Crystal & Space group & System & Theory & Remark & Result \\
\hline
NiPtTi$_{2}$Ge$_{2}$ & R3m, no. 160 & (11$\bar{2}$0)-oriented surface, 4.1 Å thick film & MACE-MPA-0 (machine-learned potential) & - & surface energy γ 1.6 J/m^2 \\
InScSi$_{2}$O$_{7}$ & C2, no. 5 & - & PBE & doubtful: it includes the strain energy of another functional's geometry & E$_{f}$ -2.7 eV atom⁻¹ \\